1. tetragonal Be₄As₂S (P4₂/nmc): r2SCAN+rVV10 formation energy from the elements -0.45 eV per atom
2. monoclinic Co₂VO₅ (C2/m): r2SCAN+U formation energy from the elements -1.69 eV per atom
3. trigonal KLaAg₆Sc₃TaO₁₂ (P312): r²SCAN total magnetic moment per atom 0.00 μB per atom
4. Fe3Co2Ga3 (R3m): r²SCAN maximum on-site magnetic moment 2.93 μB, magnetisation μ_0M 1.19 T, magnitude of the spin polarization at the Fermi level 41 %, FM stabilisation energy against the most favourable competing order 12 meV per magnetic atom
5. K2Fe2TiO6 (C2221): r²SCAN ρ_calc 2.85 g/cm^3, energy above the lowest-energy combination of other phases 92 meV/atom, cohesive energy (E_coh) 5.13 eV per atom
6. triclinic La₂ZnRhSe₆ (P1): r2SCAN+rVV10 energy above the lowest-energy combination of other phases 57 meV/atom, cohesive energy (E_coh) 4.66 eV per atom
7. triclinic Lu₄O₅ (P-1): r²SCAN cell volume per atom 15.5 Å^3/atom
8. hexagonal VMo₄N₆ (P6₃22): r²SCAN ρ_calc 7.55 g/cm^3, energy above the lowest-energy combination of other phases 69 meV/atom, cohesive energy (E_coh) 5.74 eV per atom
9. monoclinic Sc₂MgGeP₄ (Pm): r2SCAN+rVV10 cell volume per atom 20.0 Å^3/atom
10. Li2FeF4 (I41/amd): r2SCAN+U (remark: the magnetic order is undecided) maximum on-site magnetic moment 3.41 μB, magnetisation μ_0M 0.66 T, FM stabilisation energy against the most favourable competing order 0.0 meV per magnetic atom
11. rhombohedral Co₂CrOsO₆ (R-3): r2SCAN+U B_0 206 GPa
12. FeRhO2(SO4) (P21/c): r2SCAN+U+rVV10 ρ_calc 5.03 g/cm^3, energy above the lowest-energy combination of other phases 76 meV/atom